We ran DFT-PBEsol on Y-Nb co-doped m-ZrO₂ (P21/c), 3.12 cat% Y and 3.12 cat% Nb (stress-free, one quasi-random Zr30YNbO64 cell) (remark: not checked against measurements) and found that its mean optical permittivity is 5.33.
When Ca-Nb co-doped m-Hf₀.₅Zr₀.₅O₂ (P21/c), 6.25 cat% Ca and 12.5 cat% Nb (stress-free, one quasi-random Hf13Zr13Nb4Ca2O64 cell) is calculated with DFT (LDA) (remark: not checked against measurements), the mean optical permittivity is 5.29.
We ran DFT-PBEsol on monoclinic (P21/c) Hf0.5Zr0.5O2 with Al on 12.5% of the cation sites and Nb on 12.5% of the cation sites (stress-free, one quasi-random Hf12Zr12Al4Nb4O64 cell) (remark: not checked against measurements) and found that its mean optical permittivity is 5.21.
When samarium-doped ZrO₂, monoclinic P21/c polymorph, 12.5% cation-site substitution, 3.12% of O sites vacant as compensation (stress-free, one quasi-random Zr28Sm4O62 cell) is calculated with DFT-r2SCAN (remark: not checked against measurements), the mean optical permittivity is 4.72.
When La-Ta co-doped m-HfO₂ (P21/c), 3.12 cat% La and 3.12 cat% Ta (stress-free, one quasi-random Hf30LaTaO64 cell) is calculated with DFT-r2SCAN (remark: not checked against measurements), the mean optical permittivity is 4.58.
We ran DFT-r2SCAN on tetragonal (P42/nmc) HfO2 with Al on 6.25% of the cation sites and compensating vacancies on 1.56% of the O sites (clamped to the polar phase's (001) plane at -1% biaxial strain, in its own lowest orientation, one quasi-random Hf30Al2O63 cell) (remark: not checked against measurements; the tetragonal cell is distorted, and is tetragonal only on average) and found that its mean optical permittivity is 4.60.
When m-phase Hf₀.₅Zr₀.₅O₂ (P21/c) with a silicon content of 9.38% of all cations (stress-free, one quasi-random Zr15Hf14Si3O64 cell) is calculated with DFT-r2SCAN (remark: not checked against measurements; the monoclinic phase is strongly distorted), the mean optical permittivity is 4.57.
We ran DFT (LDA) on monoclinic (P21/c) HfO2 with In on 3.12% of the cation sites and Nb on 3.12% of the cation sites (stress-free, one quasi-random Hf30InNbO64 cell) (remark: not checked against measurements) and found that its mean optical permittivity is 5.05.
We ran DFT-PBEsol on monoclinic (P21/c) Hf0.5Zr0.5O2 with Al on 3.12% of the cation sites and F on 1.56% of the anion sites (stress-free, one quasi-random Zr16Hf15AlO63F cell) (remark: not checked against measurements) and found that its mean optical permittivity is 5.05.
We ran r2SCAN+rVV10 on P42/nmc HfO₂ containing 6.25 cation% Gd, 6.25 cation% Sc and compensating vacancies on 3.12% of O sites (stress-free, one quasi-random Hf28Gd2Sc2O62 cell) (remark: not checked against measurements; the tetragonal cell is distorted, and is tetragonal only on average) and found that its mean optical permittivity is 4.67.
When lanthanum- and germanium-doped Pca2_1 ZrO₂ with the two dopants on 12.5% and 6.25% of the cation sites respectively and 3.12% of the O sites vacant for charge compensation (stress-free, one quasi-random Zr26La4Ge2O62 cell) is calculated with DFT-r2SCAN (remark: not checked against measurements; the polar phase is strongly distorted; a more distorted form of the stress-free polar phase is lower), the mean optical permittivity is 4.82.
We ran DFT-PBEsol on Gd,Ce-codoped m-HfO₂ (P21/c), 12.5% Gd and 6.25% Ce per cation site, compensating V_O on 3.12% of O sites (stress-free, one quasi-random Hf26Gd4Ce2O62 cell) (remark: not checked against measurements) and found that its mean optical permittivity is 4.97.
When polar orthorhombic (Pca21) Hf0.5Zr0.5O2 with La on 12.5% of the cation sites, Si on 6.25% of the cation sites and compensating vacancies on 3.12% of the O sites (stress-free, one quasi-random Hf13Zr13La4Si2O62 cell) is calculated with r2SCAN+rVV10 (remark: not checked against measurements), the mean optical permittivity is 4.64.
We ran DFT (LDA) on Ho-doped tetragonal (P42/nmc) Hf₀.₅Zr₀.₅O₂ with Ho on 6.25% of cation sites and compensating vacancies on 1.56% of O sites (stress-free, one quasi-random Hf15Zr15Ho2O63 cell) (remark: not checked against measurements) and found that its mean optical permittivity is 5.35.
When silicon and cerium co-doped tetragonal-phase HfO₂ (P42/nmc), at 6.25% and 6.25% of cation sites, respectively (stress-free, one quasi-random Hf28Si2Ce2O64 cell) is calculated with r2SCAN+rVV10 (remark: not checked against measurements; the tetragonal cell is distorted, and is tetragonal only on average; the cell is held, and may deform if free), the mean optical permittivity is 4.77.
We ran DFT-r2SCAN on beryllium-doped Hf₀.₅Zr₀.₅O₂, monoclinic P21/c polymorph, 6.25% cation-site substitution, 3.12% of O sites vacant as compensation (stress-free, one quasi-random Hf15Zr15Be2O62 cell) (remark: not checked against measurements) and found that its mean optical permittivity is 4.52.
We ran r2SCAN+rVV10 on Gd-Nb co-doped m-ZrO₂ (P21/c), 6.25 cat% Gd and 6.25 cat% Nb (stress-free, one quasi-random Zr28Gd2Nb2O64 cell) (remark: not checked against measurements) and found that its mean optical permittivity is 4.96.
When Gd-doped tetragonal (P42/nmc) ZrO₂ with Gd on 6.25% of cation sites and compensating vacancies on 1.56% of O sites (clamped to the polar phase's (001) plane at +2% biaxial strain, in its own lowest orientation, one quasi-random Zr30Gd2O63 cell) is calculated with r2SCAN+rVV10 (remark: not checked against measurements; the tetragonal cell is distorted, and is tetragonal only on average), the mean optical permittivity is 4.86.
We ran DFT (LDA) on Hf₀.₅Zr₀.₅O₂ (polar orthorhombic Pca2₁) doped with Co on 3.12% of the cation sublattice and charge-balanced by vacancies on 1.56% of O sites (stress-free, one quasi-random Zr16Hf15CoO63 cell) (remark: not checked against measurements; the gap is narrow, which makes responses unsure) and found that its mean optical permittivity is 5.37.
When aluminum- and silicon-doped Pca2_1 Hf₀.₅Zr₀.₅O₂ with the two dopants on 6.25% and 3.12% of the cation sites respectively and 1.56% of the O sites vacant for charge compensation (stress-free, one quasi-random Zr15Hf14Al2SiO63 cell) is calculated with DFT (LDA) (remark: not checked against measurements), the mean optical permittivity is 5.17.
When m-phase HfO₂ (P21/c) with a silicon content of 9.38% of all cations (stress-free, one quasi-random Hf29Si3O64 cell) is calculated with DFT-HSE06 (remark: not checked against measurements; the monoclinic phase is strongly distorted), the mean optical permittivity is 4.18.
When tetragonal (P42/nmc) ZrO2 with Y on 6.25% of the cation sites and compensating vacancies on 1.56% of the O sites (clamped to the polar phase's (111) plane at -1% biaxial strain, in its own lowest orientation, one quasi-random Zr30Y2O63 cell) is calculated with r2SCAN+rVV10 (remark: not checked against measurements), the mean optical permittivity is 5.04.
We ran DFT (LDA) on P42/nmc ZrO₂ containing 3.12 cation% La, 3.12 cation% Ga and compensating vacancies on 1.56% of O sites (stress-free, one quasi-random Zr30LaGaO63 cell) (remark: not checked against measurements) and found that its mean optical permittivity is 5.52.
We ran r2SCAN+rVV10 on Al,Sc-codoped m-HfO₂ (P21/c), 6.25% Al and 6.25% Sc per cation site, compensating V_O on 3.12% of O sites (stress-free, one quasi-random Hf28Al2Sc2O62 cell) (remark: not checked against measurements) and found that its mean optical permittivity is 4.45.